[SCAN] scrutinyite-type SnO2, -4.5% biaxial strain in the (100) plane: effective mass of electrons = 0.21 m₀ [measured: unstrained SnO2 (P42/mnm): electron mass = 0.3 m_e (density-of-states)]
[optPBE-vdW] orthorhombic Cr3C2 in Cmcm, No. 63 (remark: doubtful: it includes the strain energy of another functional's geometry): formation energy per atom = -0.13 eV atom⁻¹ [measured: Cr3C2 (orthorhombic, Pnma): formation enthalpy = -87.8 kJ/mol (298 K)]
[SCAN+rVV10] Ba2Cr4As4N in Pmmm, no spin: DOS within ~0.4 eV of EF = 0.815 states/eV per atom
[SCAN] KBaHgSb in P-43m: cell volume per atom = 36.1 Å³ per atom